Formula	Symmetry	Functional	Formation energy from the elements [eV atom⁻¹]	lab value
BaLuTe2	R-3m, No. 166	r2SCAN+rVV10	-1.7	-
antiperovskite Sr3SbN	Pm-3m	r2SCAN+rVV10	-1.2	-
epsilon-titanium monoxide	-	r2SCAN	-2.8	TiO (phase not stated): formation enthalpy -519.7 kJ/mol, or -2.693 eV/atom (298 K)
PdPbBi	P213, No. 198	r2SCAN+rVV10	-0.1	-
Zn(CN)(NH2)	Pmc21, No. 26	r2SCAN+rVV10	-0.2	-
Ni2GaAl2	P-3m1, No. 164	PBE	-0.5	-
Li3TlTiSe4	R3m, No. 160	r2SCAN	-1.2	-
CaPb3	Imm2, No. 44	r2SCAN	-0.3	-
AlO(OH)·H2O	P21, No. 4	r2SCAN+D4	-1.9	Al(OH)3 (phase not stated): formation enthalpy -1272.8 kJ/mol (298 K)
KPO2Br2	C2/c, No. 15	r2SCAN+rVV10	-1.7	-
Zr4TcOs3	Im-3m, No. 229	r2SCAN	-0.6	-
Al2B	P-3m1, No. 164	r2SCAN	0.0	-
PdCdSb	F-43m, No. 216	r2SCAN+rVV10	-0.4	-
Cu3Be4As	Im-3m, No. 229	r2SCAN	0.1	-
LaBiO2Te	I4mm	r2SCAN+rVV10	-2.2	-
RbKWO4	P3m1	r2SCAN	-2.4	-
Ra2Ba2P2O	I4/mmm, No. 139	r2SCAN+rVV10	-1.6	-
GdAc4S5	I4/m, No. 87	r2SCAN+rVV10	-2.3	-
NbVO5	Cc, No. 9	r2SCAN	-2.7	-
TiP2 (titanium diphosphide)	P4/nmm, No. 129	r2SCAN	-0.8	-
Zr2As3Se	P4mm, No. 99	r2SCAN+rVV10	-1.1	-
Na3As (sodium arsenide)	Fm-3m, No. 225	r2SCAN+rVV10	-0.5	Na3As (P63/mmc): formation enthalpy -217.7 kJ/mol, or -0.5641 eV/atom
SrCo2PtO6	Cmmm, No. 65	r2SCAN	-1.4	-
BaCrS2Br	P4/mmm, No. 123	r2SCAN+rVV10	-1.5	-